Q: What does DFT-PBE give for Cu3S2Se2V (space group Cmm2, orthorhombic) (+1.2% biaxial strain in the (010) plane)?
A: The calculated smallest direct gap is 1.166 eV.

Q: What does HSE06@PBE give for AlGaIn2O6 (space group R3, rhombohedral)?
A: The calculated smallest direct gap is 3.554 eV.

Q: What does GW (G0W0@LDA) give for zinc-blende indium phosphide (+2.4% biaxial strain in the (001) plane)?
A: The calculated smallest direct gap is 0.961 eV.
Experiment gives unstrained InP (F-43m) a band gap of 1.41 eV (direct).

Q: What does PBE+D3(BJ) give for defect chalcopyrite zinc indium telluride?
A: The calculated smallest direct gap is 0.938 eV.
In the lab, ZnIn2Te4 (I-4) shows a smallest direct gap of 1.87 eV (reflectivity).

Q: What does HSE06@PBE give for Si11Sn (space group C2, monoclinic)?
A: The calculated smallest direct gap is 1.186 eV.

Q: What does HSE06@PBE give for GeO4Si (space group Ima2, orthorhombic) (at 1.5 GPa)?
A: The calculated smallest direct gap is 5.887 eV.

Task: estimate the GW (G0W0@PBE) result for wurtzite aluminum nitride (-1.5% uniaxial strain along [11-20]).
Answer: calculated smallest direct gap 5.753 eV
Experiment gives unstrained AlN (2H, P63mc) a band gap of 6.2 eV (direct).

Task: estimate the r2SCANh result for aluminum tantalate (space group P-4m2, tetragonal).
Answer: calculated smallest direct gap 4.235 eV